{"compound": "orthorhombic BPC2", "space_group": "P222_1, No. 17", "system": "(110)-oriented surface, 14.3-Å-thick slab", "method": "HSE06@PBE", "ionisation energy [eV]": 5.29}
{"compound": "rhombohedral Al5PAs3Sb", "space_group": "R3m, No. 160", "system": "(11-20)-oriented surface, 8.1-Å-thick slab", "method": "DFT (LDA)", "ionisation energy [eV]": 5.37}
{"compound": "tetragonal barium tungsten oxide", "system": "(001)-oriented surface, 12.9-Å-thick slab", "method": "HSE06@PBE", "ionisation energy [eV]": 8.14}
{"compound": "orthorhombic In2GaSb3", "space_group": "Imm2, No. 44", "system": "(010)-oriented surface, 20.3-Å-thick slab", "method": "hybrid DFT (HSE06)", "ionisation energy [eV]": 4.78}